Calculated properties

mBJ run on SrHOCl (P6₃mc), +0.75% (112̄0) biaxial strain finished: CBM effective mass = 0.51 mₑ
HSE06+D3(BJ) run on CH3F2NOS (P-1), at 1 GPa finished: CBM effective mass = 1.03 mₑ
vdW-DF-cx run on lithium lead silicide Li₂PbSi (F4̄3m) finished: mean density of states in a window of roughly ±0.2 eV centred on E_F = 0.358 states/eV per atom, Fermi velocity averaged over the Fermi surface = 5.960 10⁵ m/s, elastic modulus C11 = 20.90 GPa, elastic modulus C12 = 45.83 GPa, elastic modulus C44 = -1.24 GPa
PBEsol run on Mg6Cd2Zn4Te3Se9 (Pm), on the lattice of Mg6Cd2Zn4Te3S9 finished: onset energy of strong light absorption (abs. coeff. 10/μm) = 2.774 eV, 589 nm reflectivity = 25.01 %, RI at 589 nm = 2.992, extinction coefficient at 589 nm = 0.153, RI at 193 nm = 1.951, extinction coefficient at 193 nm = 2.238